Calculated properties

orthorhombic PtNiSi2 (Pmc2_1), (010) surface plane, 17.6 Å film by r²SCAN → N(E_F) 0.460 states/eV per atom
ZrNb2 (Fmmm) by r²SCAN+SOC → N(E_F) 1.521 states/eV per atom, mean magnitude of the group velocity on the Fermi surface 4.140 10⁵ m/s
Ni, (001) surface plane, 5.3 Å film by r²SCAN (remark: doubtful) → N(E_F) 1.347 states/eV per atom
orthorhombic Ti2NiSn (Ama2), (100) surface plane, 4.6 Å film by r²SCAN → N(E_F) 1.395 states/eV per atom
orthorhombic ZrTa (Cmmm), (010) surface plane, 7.2 Å film by r²SCAN+D3(BJ)-ATM+SOC (remark: doubtful) → N(E_F) 1.658 states/eV per atom
monoclinic HfTiGe2 (P2_1/m), (010) surface plane, 5.7 Å film by GGA-PBEsol (remark: doubtful) → N(E_F) 0.498 states/eV per atom
rocksalt NbC by DFT-LDA → N(E_F) 0.374 states/eV per atom, mean magnitude of the group velocity on the Fermi surface 7.958 10⁵ m/s
hexagonal LuS (P6_3/mmc), (10-10) surface plane, 9.4 Å film by GGA-PBEsol → N(E_F) 0.627 states/eV per atom